DFT results

Formula, Space group, System, Functional, Remark, Result
gallium indium aluminum nitride (GaIn₃AlN₅), R3m, using the ScIn₃AlN₅ cell parameters, SevenNet-0 (machine-learned potential), -, modulus of rigidity (Hill average) 59.67 GPa; Young's modulus (Voigt–Reuss–Hill average) 152.0 GPa; elastic tensor component C11 199.8 GPa; elastic tensor component C12 71.94 GPa; elastic tensor component C13 55.75 GPa; elastic tensor component C33 244.5 GPa
SnTiBr6, C2/m, -, r²SCAN+D3(BJ), -, modulus of rigidity (Hill average) 11.10 GPa; Young's modulus (Voigt–Reuss–Hill average) 28.09 GPa; Voigt-Reuss-Hill Poisson ratio ν_VRH 0.265
Co-Ag-Ti compound Co₄AgTi₅, P4/mmm, -, r²SCAN, doubtful, modulus of rigidity (Hill average) 70.87 GPa; Young's modulus (Voigt–Reuss–Hill average) 182.9 GPa; elastic tensor component C11 250.1 GPa; elastic tensor component C12 83.42 GPa; elastic tensor component C13 109.8 GPa; elastic tensor component C33 204.5 GPa
BaCa3Mg4Bi4H4, I4mm, -, GGA-PBEsol, -, modulus of rigidity (Hill average) 25.15 GPa; Young's modulus (Voigt–Reuss–Hill average) 61.83 GPa; elastic tensor component C11 71.44 GPa; elastic tensor component C12 27.45 GPa; elastic tensor component C13 23.37 GPa; elastic tensor component C33 54.88 GPa
Hg₄SnZnS₂Se₄, Cm, -, PET-OMat-S (machine-learned potential), -, modulus of rigidity (Hill average) 8.01 GPa; Young's modulus (Voigt–Reuss–Hill average) 22.40 GPa; Voigt-Reuss-Hill Poisson ratio ν_VRH 0.399; longitudinal acoustic velocity (polycrystalline average) 2.704 km s⁻¹; isotropic aggregate VS 1.109 km s⁻¹; Debye temperature derived from elastic moduli 121.6 K
Y₂Ba₂Ge₂O, I4/mmm, -, MACE-MPA-0+D3(BJ) (machine-learned potential), -, modulus of rigidity (Hill average) 29.15 GPa; Young's modulus (Voigt–Reuss–Hill average) 72.14 GPa; elastic tensor component C11 107.6 GPa; elastic tensor component C12 40.71 GPa; elastic tensor component C13 14.08 GPa; elastic tensor component C33 73.98 GPa
V-Cr-Rh compound VCrRh₁₀, Imm2, -, SevenNet-0 (machine-learned potential), -, modulus of rigidity (Hill average) 52.89 GPa; Young's modulus (Voigt–Reuss–Hill average) 147.9 GPa; Voigt-Reuss-Hill Poisson ratio ν_VRH 0.398; longitudinal acoustic velocity (polycrystalline average) 5.294 km s⁻¹; isotropic aggregate VS 2.176 km s⁻¹; Debye temperature derived from elastic moduli 304.0 K
Ni-Cd compound NiCd₈, I4/mmm, -, MACE-MPA-0 (machine-learned potential), -, modulus of rigidity (Hill average) 6.77 GPa; Young's modulus (Voigt–Reuss–Hill average) 19.50 GPa; elastic tensor component C11 59.63 GPa; elastic tensor component C12 56.18 GPa; elastic tensor component C13 46.00 GPa; elastic tensor component C33 73.59 GPa
ZnCdMg₃SeTe₄, Cm, -, MACE-MPA-0 (machine-learned potential), -, modulus of rigidity (Hill average) 14.68 GPa; Young's modulus (Voigt–Reuss–Hill average) 38.98 GPa; Voigt-Reuss-Hill Poisson ratio ν_VRH 0.328; longitudinal acoustic velocity (polycrystalline average) 3.657 km s⁻¹; isotropic aggregate VS 1.850 km s⁻¹; Debye temperature derived from elastic moduli 193.4 K
Be₃Hg₂Se₃Te₂, Cm, -, MACE-MPA-0 (machine-learned potential), -, modulus of rigidity (Hill average) 24.86 GPa; Young's modulus (Voigt–Reuss–Hill average) 65.12 GPa; Voigt-Reuss-Hill Poisson ratio ν_VRH 0.310; longitudinal acoustic velocity (polycrystalline average) 3.767 km s⁻¹; isotropic aggregate VS 1.978 km s⁻¹; Debye temperature derived from elastic moduli 228.2 K
Hf-Ta-Nb compound HfTa₃Nb₄, Cmmm, -, MACE-MPA-0 (machine-learned potential), -, modulus of rigidity (Hill average) 19.48 GPa; Young's modulus (Voigt–Reuss–Hill average) 56.00 GPa; Voigt-Reuss-Hill Poisson ratio ν_VRH 0.438; longitudinal acoustic velocity (polycrystalline average) 3.813 km s⁻¹; isotropic aggregate VS 1.270 km s⁻¹; Debye temperature derived from elastic moduli 161.8 K
Co-Pt compound Co₄Pt₃, I4/mmm, -, GGA-PBEsol, doubtful: the cell is unstable against strain in DFT, modulus of rigidity (Hill average) 117.8 GPa; Young's modulus (Voigt–Reuss–Hill average) 306.2 GPa; elastic tensor component C11 464.9 GPa; elastic tensor component C12 125.2 GPa; elastic tensor component C13 196.3 GPa; elastic tensor component C33 339.0 GPa
GaBiS2, C2/c, -, MACE-MPA-0 (machine-learned potential), doubtful: this method may have relaxed the cell to another structure than the given one, modulus of rigidity (Hill average) 22.16 GPa; Young's modulus (Voigt–Reuss–Hill average) 60.38 GPa
thallium manganese tin telluride (Tl₂MnSnTe₄), I-42m, -, GGA-PBEsol, -, modulus of rigidity (Hill average) 14.03 GPa; Young's modulus (Voigt–Reuss–Hill average) 35.88 GPa; max. atomic spin moment ms 4.206 μB; Voigt-Reuss-Hill Poisson ratio ν_VRH 0.279; longitudinal acoustic velocity (polycrystalline average) 2.474 km s⁻¹; isotropic aggregate VS 1.371 km s⁻¹
niobium ruthenium aluminum carbide (Nb₄RuAlC₂), P-6m2, -, PET-OMat-S (machine-learned potential), -, modulus of rigidity (Hill average) 95.27 GPa; Young's modulus (Voigt–Reuss–Hill average) 245.8 GPa; elastic tensor component C11 337.7 GPa; elastic tensor component C12 114.5 GPa; elastic tensor component C13 132.8 GPa; elastic tensor component C33 320.5 GPa
Li₂SiSO₆, R3, -, PET-OMat-S (machine-learned potential), -, modulus of rigidity (Hill average) 62.96 GPa; Young's modulus (Voigt–Reuss–Hill average) 158.3 GPa; elastic tensor component C11 379.1 GPa; elastic tensor component C12 108.3 GPa; elastic tensor component C13 7.01 GPa; elastic tensor component C33 136.5 GPa
Mg-Pd-Ga-Al compound Mg₄Pd₂GaAl, P-6, -, PET-MAD-S 1.6 (machine-learned potential), -, modulus of rigidity (Hill average) 41.50 GPa; Young's modulus (Voigt–Reuss–Hill average) 106.0 GPa; highest Gamma-point phonon wavenumber of the calculated cell 361.3 1/cm; ΔE vs. P-6m2 order -0.998 meV/atom; Voigt-Reuss-Hill Poisson ratio ν_VRH 0.278; longitudinal acoustic velocity (polycrystalline average) 5.340 km s⁻¹
lanthanum scandium gallium oxide (La₄ScGa₃O₁₂), P-1, using the La₄AlGa₃O₁₂ cell parameters, GGA-PBEsol, -, modulus of rigidity (Hill average) 89.24 GPa; Young's modulus (Voigt–Reuss–Hill average) 234.8 GPa; Voigt-Reuss-Hill Poisson ratio ν_VRH 0.316; longitudinal acoustic velocity (polycrystalline average) 6.763 km s⁻¹; isotropic aggregate VS 3.511 km s⁻¹
Cr-Ni compound Cr₃Ni, Pm-3n, -, PET-OMat-S (machine-learned potential), -, modulus of rigidity (Hill average) 86.53 GPa; Young's modulus (Voigt–Reuss–Hill average) 228.9 GPa; elastic tensor component C11 383.9 GPa; elastic tensor component C12 130.3 GPa; elastic tensor component C44 66.70 GPa; Voigt-Reuss-Hill Poisson ratio ν_VRH 0.323
Ca-Pd compound Ca₈Pd, Fm-3m, -, r²SCAN, -, modulus of rigidity (Hill average) 10.37 GPa; Young's modulus (Voigt–Reuss–Hill average) 26.53 GPa; elastic tensor component C11 28.77 GPa; elastic tensor component C12 15.57 GPa; elastic tensor component C44 14.05 GPa
sodium lead cobalt hydride (NaPbCoH₆), F-43m, -, MACE-MPA-0 (machine-learned potential), -, modulus of rigidity (Hill average) 10.67 GPa; Young's modulus (Voigt–Reuss–Hill average) 29.46 GPa; elastic tensor component C11 61.56 GPa; elastic tensor component C12 31.18 GPa; elastic tensor component C44 8.39 GPa; Voigt-Reuss-Hill Poisson ratio ν_VRH 0.381
Pd₆BBi₂, Fm-3m, -, PET-OMat-S (machine-learned potential), -, modulus of rigidity (Hill average) 16.38 GPa; Young's modulus (Voigt–Reuss–Hill average) 46.95 GPa; elastic tensor component C11 139.9 GPa; elastic tensor component C12 105.0 GPa; elastic tensor component C44 15.71 GPa; Voigt-Reuss-Hill Poisson ratio ν_VRH 0.433
strontium lead antimonide (SrPb₂Sb₂), R-3m, -, MACE-MPA-0 (machine-learned potential), -, modulus of rigidity (Hill average) 8.18 GPa; Young's modulus (Voigt–Reuss–Hill average) 21.08 GPa; elastic tensor component C11 50.63 GPa; elastic tensor component C12 18.77 GPa; elastic tensor component C13 14.52 GPa; elastic tensor component C33 10.97 GPa
La-Pt-Cu-Pd compound La₄PtCu₂Pd, Pmm2, -, PET-OMat-S (machine-learned potential), -, modulus of rigidity (Hill average) 13.04 GPa; Young's modulus (Voigt–Reuss–Hill average) 36.44 GPa; Voigt-Reuss-Hill Poisson ratio ν_VRH 0.397; longitudinal acoustic velocity (polycrystalline average) 3.088 km s⁻¹; isotropic aggregate VS 1.278 km s⁻¹; Debye temperature derived from elastic moduli 146.1 K